Computed values

KP$_2$BiSe$_6$ (#4), Bi$_{Se}$ (q = 0) (site 5 of 6), 40 atoms per supercell | B3PW91 | theoretical widest gap near the Fermi level: 1.495 eV | theoretical gap between filled and empty levels: 1.495 eV | net spin moment of the cell: 1 μB | largest spin moment on one atom: 0.346 μB
Ga$_5$N$_2$P$_3$ (#44) | HSEsol | theoretical band gap: 0.78 eV
HfNbNiSi$_2$ (#12) | DFT-HSE06 | theoretical band gap: 0.00 eV
Mg$_2$SiO$_4$ (#141), Nb$_{Mg}$, sublattice concentration 1/8 | SCAN | net spin moment of the cell: 3 μB | largest spin moment on one atom: 2.044 μB